crystal, system, method, remark, result
adsorbed CH3 on Ir(211) with preadsorbed CH2CHCH2 at 1.8 per nm², periodic surface cell of 1.09 square nanometres, r2SCAN+rVV10//rev-vdW-DF2, the same calculation in rev-vdW-DF2 missed its lab check on clean surfaces, adsorption energy (negative if bound) -2.56 eV; change in adsorption energy from the clean surface (positive if weaker) 0.17 eV
atomic I adsorbed on Ni-terminated δ-Ni2Si(100) (axes b < a < c) precovered with 5.7 Cl per nm², 1.05 nm² cell, rev-vdW-DF2, this method missed its lab check on clean surfaces, adsorption energy (negative if bound) -2.70 eV; change in adsorption energy from the clean surface (positive if weaker) 0.41 eV
adsorbed Si2H6 on an unsupported WSe2 monolayer, "intact molecule, surface coverage 0.66 nm^-2", ωB97M-V//r2SCAN+rVV10, not checked against measurements, adsorption energy (negative if bound) -0.39 eV
AlMe2(OiPr) adsorbed on amorphous HfO2 with 6.7 F per nm², "intact molecule, surface coverage 0.84 nm^-2", rev-vdW-DF2//r2SCAN+rVV10, "not checked against measurements; one small patch, and a learned potential made the glass; counts from the monomer, though the vapour can be largely dimers; the surface is metastable, as it has a lower form", adsorption energy (negative if bound) -2.39 eV
"NH2 adsorbed on Si(100)-(2×1), with one Br on each dimer atom", "coverage 0.85 per nm², intact", rev-vdW-DF2//r2SCAN+rVV10, "not checked against measurements; at best metastable, as a reacted form is lower in r2SCAN+rVV10; a bond of the surface opens", adsorption energy (negative if bound) -1.56 eV
incoming I atom adsorbed on Ru(0001) with 11.8 F per nm² already on the surface, periodic surface cell of 1.02 square nanometres, RPBE//rev-vdW-DF2, the same calculation in rev-vdW-DF2 missed its lab check on clean surfaces, adsorption energy (negative if bound) -1.49 eV; change in adsorption energy from the clean surface (positive if weaker) 1.48 eV
H2O adsorbate on Rh(111) with an existing adlayer of 1.9 C5H4Me per nm², periodic surface cell of 1.57 square nanometres, optB88-vdW//rev-vdW-DF2, the same calculation in rev-vdW-DF2 missed its lab check on clean surfaces, adsorption energy (negative if bound) -0.46 eV
SiH2Cl2 adsorbed on a silicon-terminated TaSi2(10-12) slab precovered with 9.2 chlorine atoms per nm², periodic surface cell of 1.53 square nanometres, r2SCAN+rVV10//rev-vdW-DF2, the same calculation in rev-vdW-DF2 missed its lab check on clean surfaces; the surface itself rearranges; the layer rearranges into a lower form than its reference; it may split as it lands; may include a further rebuilding of the surface; the layer is metastable, adsorption energy (negative if bound) -0.32 eV
"AlMe2(OiPr) adsorbed on fluorinated bixbyite Y2O3(111), with 3.1 bridging F per nm²", "intact molecule, surface coverage 0.52 nm^-2", HSE06-D3//r2SCAN+rVV10, "not checked against measurements; counts from the monomer, though the vapour can be largely dimers", adsorption energy (negative if bound) -3.60 eV
"OH adsorbed on chlorinated α-Al2O3(0001), with 5.1 terminal Cl and 5.1 bridging OH per nm²", "intact molecule, surface coverage 0.73 nm^-2", rev-vdW-DF2//r2SCAN+rVV10, not checked against measurements, adsorption energy (negative if bound) -1.58 eV
"OH on unpassivated, bare Ni(100)", "intact molecule, surface coverage 1.04 nm^-2", rev-vdW-DF2, the same calculation in r2SCAN+rVV10 missed its lab check, adsorption energy (negative if bound) -3.66 eV
"MoO2Cl2 on F/H-terminated GaN(10-10) (one F atop every surface Ga, one H atop every surface N)", "intact molecule, surface coverage 1.01 nm^-2", RPBE-D3//r2SCAN+rVV10, "not checked against measurements; at best metastable, as a reacted form is lower in r2SCAN+rVV10", adsorption energy (negative if bound) -0.80 eV